| compound | space group | case | method | remark | result |
|---|---|---|---|---|---|
| 4H-silicon carbide | - | complex of Ga substituting for Si and a vacancy on the C sublattice (Ga_Si–V_C), 4H polytype, charge +1, on the C site with 4 Si at 1.89 Å and the Si site with 4 C at 1.89 to 1.90 Å, atom: C with 3 Si at 1.85 to 1.88 Å and 1 Ga at 1.97 Å, 2.0 Å from the defect | HSE06 ΔSCF on r2SCAN geometries | such values missed their lab check | C 1s binding energy shift with respect to the corresponding site in the pristine bulk -0.02 eV; C 1s core-level binding energy shift relative to the average over C sites in the perfect crystal 0.01 eV |
| ordered Hf0.5Zr0.5O2 | Pc | complex of La substituting for Hf and Ti substituting for Hf (La_Hf–Ti_Hf), polar orthorhombic phase, Hf and Zr in alternate (001) planes, charge 0, spin 1/2, about C1 symmetry, nucleus: La with 8 O at 2.21 to 3.00 Å, part of the defect, 4.7 Å from the atom with the most spin | DD-PBE0 on HSE06 geometries | a lower, rearranged state exists | net spin within the atom's Voronoi cell 0.006 electrons |